| Formula | Symmetry | System | Functional | Result |
|---|---|---|---|---|
| FeCoB2 | P21/m | -1.6% biaxial strain in the (001) plane | DFT (PBE) | maximum first-shell B–neighbour separation r_max 1.797 Å; strain along the (001) plane normal 1.883 % |
| Al2B2N3Sb | Amm2, orthorhombic | at a pressure of 4 GPa | DFT (PBEsol) | maximum first-shell B–neighbour separation r_max 1.453 Å; relative volume change -4.835 % |
| AlBP2 | C2/m | -1% uniaxial strain along [010] | rev-vdW-DF2 | maximum first-shell B–neighbour separation r_max 2.129 Å; strain averaged over the two transverse directions 0.162 % |
| AlB4N3As2 | Cm, monoclinic | at a pressure of 4 GPa | r²SCAN+D3(BJ) | maximum first-shell B–neighbour separation r_max 1.509 Å; relative volume change -9.513 % |
| orthorhombic iron tetraboride | - | +1.5% (010) biaxial strain | DFT (PBEsol) | maximum first-shell B–neighbour separation r_max 2.128 Å; strain along the (010) plane normal -0.556 % |
| Fe3NiB4 | Pmn2_1, orthorhombic | +2.25% (100) biaxial strain | DFT (PBEsol) | maximum first-shell B–neighbour separation r_max 1.786 Å; strain along the (100) plane normal -2.144 % |
| AlB3N4 | Pmm2, orthorhombic | at a pressure of 0.5 GPa | PBE+D3(BJ) | maximum first-shell B–neighbour separation r_max 1.578 Å; relative volume change -1.647 % |
| AlB2N3 | C2/m | at 0.5 GPa | r²SCAN+rVV10 | maximum first-shell B–neighbour separation r_max 1.515 Å; relative volume change -1.323 % |